First-principles data

[optB88-vdW] trigonal Al1 Ge2 In1 Sr1 in P3m1: computed band gap Eg = 0.0 eV
[HISS] orthorhombic Ag6 Au2 Sb1(010) slab in Immm, 4.3 Å thick film: computed band gap Eg = 0.0 eV